- orthorhombic Sc4As3Te [Cmmm], substitutional Mo impurity at the Sc site (next to 5 As and 1 Te), 1/16 substitution: HISS DOS within ~0.4 eV of E_F 0.224 states/eV per atom
- monoclinic ZrTiNi4Si12 [C2/m]: SevenNet-l3i5 (machine-learned potential) (remark: doubtful: it relaxed to a cell whose proportions differ from the given one's by over 8%) speed of sound (shear waves, polycrystal) 2.834 km/s, Debye temperature Θ_D from the average sound velocity 390.7 K
- (10-10) hexagonal CuIn surface [P6/mmm], 6.1 Å slab: BEEF-vdW (remark: doubtful: it includes the strain energy of another functional's geometry) surface formation energy 0.75 J m⁻²
- rhombohedral SbAt3 [R-3], atomically thin sheet, 2 layers thick: HSE06+D3(BJ) effective mass of electrons 0.23 m_0
- (010) monoclinic La3NPBi surface [P2_1/m], 6.5 Å slab: DFT (PBEsol) DOS within ~0.2 eV of E_F 0.360 states/eV per atom
- (100) tetragonal AuIn8 surface [I4/mmm], 4.9 Å slab: hybrid DFT (HSE06) (remark: doubtful) DOS within ~0.2 eV of E_F 0.654 states/eV per atom
- trigonal TiNi2Si6 [P-3m1], neutral vacancy on the Ni sublattice, 36 atoms/cell: vdW-DF-cx DOS within ~0.4 eV of E_F 0.394 states/eV per atom
- SrY4In5 [P4/mmm]: HSE12s theoretical bandgap energy 0.00 eV
- cubic NpCo2 [Fd-3m], substitutional Ni impurity at the Co site, 1/16 substitution: DFT (PBEsol) DOS within ~0.4 eV of E_F 2.059 states/eV per atom, spin polarization ratio near the Fermi energy 49.41 %, net spin magnetisation per cell 16.8 μB, largest local spin magnetic moment μ_spin 2.417 μB
- rhombohedral Ga3Al2P2Sb3 [R3m]: PET-OMat-S (machine-learned potential) bulk modulus 54 GPa
- YHo2Cs3Se6 [C2/m]: hybrid DFT (HSE06) (remark: not the ground state) theoretical bandgap energy 2.58 eV
- (10-10) hexagonal Sc3ZnAl3Ge2 surface [P-62m], 11.7 Å slab: hybrid DFT (HSE06) DOS within ~0.2 eV of E_F 0.244 states/eV per atom